Calculated properties

monoclinic ordered In<sub>0.5</sub>Ga<sub>0.5</sub>AlO<sub>3</sub> (Cm), +4.5% biaxial strain in the (010) plane by MACE-MPA-0 (machine-learned potential) -> cell volume per atom 11.9 Å³/atom
trigonal ordered In<sub>0.75</sub>Ga<sub>0.25</sub>Se<sub>0.5</sub>S<sub>0.5</sub> (P3m1), at 1.5 GPa by PBE+D3(BJ) -> cell volume per atom 25.3 Å³/atom